According to DFT-r2SCAN, In<sub>3</sub>AlGa<sub>2</sub>Sb<sub>6</sub> [P31m] has an aggregate shear-wave velocity V<sub>S</sub> of 2.220 km/s and a θ<sub>D</sub> from elastic constants of 231.3 K.
At the DD-r²SCANH level, H-type lanthanum pyrosilicate [P-1] shows a calculated largest energy gap near the Fermi level of 8.306 eV and a calculated HOMO-LUMO gap of 8.306 eV.
According to SCAN+rVV10, a (110) slab of YZr<sub>2</sub>Ga [Cmcm] (t<sub>film</sub> = 4.2 Å) (remark: doubtful) has a DOS within ~0.2 eV of E<sub>F</sub> of 1.361 states/eV per atom.
According to DFT-HSE06, antimony replacing gallium (Sb<sub>Ga</sub>) in Ti<sub>2</sub>GaN [P6<sub>3</sub>/mmc] (1/8 substitution) has a DOS within ~0.4 eV of E<sub>F</sub> of 0.324 states/eV per atom.
According to HISS, a (010) slab of LiFeAl<sub>2</sub>O<sub>6</sub> [C2/m] (t<sub>film</sub> = 8.4 Å) (remark: not the ground state) has a calculated E<sub>g</sub> of 3.05 eV.
According to DFT-r2SCAN, molybdenum replacing niobium (Mo<sub>Nb</sub>) (site 3 of 3) in Ta<sub>7</sub>Nb<sub>5</sub> [Cmmm] (1/10 substitution) has a DOS within ~0.4 eV of E<sub>F</sub> of 1.279 states/eV per atom.
According to DFT-PBEsol, Ba<sub>3</sub>EuTi<sub>4</sub>O<sub>10</sub> [I4/mmm] has a net magnetization of 0.35 μB/atom.
According to DFT-r2SCAN, Ru substituting for Co in CoAuSn2 [P-3m1] (1 in 9) has a ΔE<sub>sub</sub> of -0.06 eV.